Formula, Symmetry, Case, Theory, Remark, Result
bare (0001) face of ruthenium, -, "reaction HfCpCl3 → Hf(C5H5)Cl2* + Cl* (HfCpCl3 = trichloro(cyclopentadienyl)hafnium) at a full inhibitor layer of acetic acid (bound by AcOH → C2H3O2* + ½ H2; 7.6 per nm²), supercell area 1.57 nm², p_gas = 10 Pa", transition-state theory on r2SCAN+rVV10, "not checked against measurements; from a constrained structure, not a true saddle; the final products' energy is unknown; the inhibitors move aside, over an unknown barrier; with estimated vibrations", "log10 of the net rate per site in s⁻¹, ignoring competing reactions (150 °C) -62.2; log10 of the net rate per site in s⁻¹, ignoring competing reactions (250 °C) -50.7; log10 of the net rate per site in s⁻¹, ignoring competing reactions (350 °C) -42.9"
diamond cubic silicon, Fd-3m, "(S_{Si}–O_{i}) defect complex, charge +1, spin 1/2, about C1 symmetry, nucleus: Si with 4 Si at 2.35 to 2.36 Å, 3.65 Å from the atom with the most spin", DFT-HSE06, the isotropic part lacks core polarization, isotropic ²⁹Si hyperfine coupling a -32.7 MHz; axial ²⁹Si hyperfine coupling b (A∥ = a + 2b) -2.36 MHz
zinc blende boron phosphide, -, Fe_{i}, DFT-HSE06, a lower state may be missing; this method missed its lab check on levels, emission width at 300 K (electron capture at charge +1) 0.21 eV
the gas-phase dissociative electron attachment e⁻ + TiF3(OH) → TiF3 + OH⁻, -, -, CCSD(T)//ωB97X-D3(BJ), not checked against measurements, thermochemical threshold energy at 0 K 2.88 eV